DFT results

## HgInAsSe (R3m)
r2SCAN results
atomic volume: 29.0 Å^3/atom

## Ni₂Si₃ (P6₃/mmc), Sᵢ
r2SCAN results
difference in total cell magnetic moment (with minus without one interstitial S atom): 0.00 μ_B

## CuSmO₂ (R-3m)
the study of doping limits (r²SCAN, against HSE06's band edges) results
n-type Fermi-level pinning position below the conduction band edge: 1.23 eV
p-type Fermi-level pinning energy above the valence-band maximum: 0.24 eV

## BiCaO₂Cl (P2₁/m)
HSE06 results
calculated lowest direct bandgap: 4.94 eV

## half-Heusler NiZrSb, elements: metals
r2SCAN results
remark: another defect is cheaper
lowest antisite pair formation energy: 3.03 eV

## GaCoFe₃ (R-3m), (10-17) face
r2SCAN results
surface energy per unit area: 2.24 J m⁻²

## Ta3SiC (Cmcm)
r2SCAN results
shear modulus: 134 GPa
E: 341 GPa

## Hf₇SiO₁₆ (Pc), (110) face
r2SCAN results
surface energy per unit area: 1.29 J m⁻²